Simulation summary

compound; symmetry; system; theory; remark; result
intermetallic TaV2Fe3; P4/mmm; neutral vacant vanadium site (Va_{V}), 24-atom host supercell, chemical potentials taken from the elemental phases; PET-OMat-S (machine-learned potential); -; formation energy 2.59 eV
intermetallic YPd4Zn8; C2/m; -; r2SCAN+rVV10; -; density of electronic states g(E) within roughly 0.4 eV on either side of the Fermi level 0.416 states/eV per atom
Mg2CdS2Se; Cmc21; Au substituting for Mg, 1 in 12; PBEsol; doubtful: the moment doesn't fit the electron count, so bands are partly filled on this k-mesh; "net spin magnetisation per cell 0.754 μ_B; maximum site-projected spin moment 0.171 μ_B"
magnesium zinc nitride (MgZn2N2); P-3m1; -; WC; -; atomic volume 10.9 Å³ per atom
In2GeSTe2; I4mm; -; PBEsol; -; density of electronic states g(E) within roughly 0.4 eV on either side of the Fermi level 0.401 states/eV per atom
Pd2GeO6; C2/m; 2D slab, thickness 1 layer; HSEsol; -; E_vac − E_CBM 6.18 eV
YIrGe; Pnma; -; PBEsol; -; density of electronic states g(E) within roughly 0.4 eV on either side of the Fermi level 0.429 states/eV per atom
BaPd2Al3; Cmcm; Au substituting for Pd, 1 in 8; r²SCAN; -; "unit cell dimension a 10.92 Å; unit-cell parameter b 8.118 Å; unit-cell parameter c 5.509 Å; average bond length at the dopant site (8 nearest neighbors) 2.676 Å; ΔV/V (per-atom volumes) 0.646 %"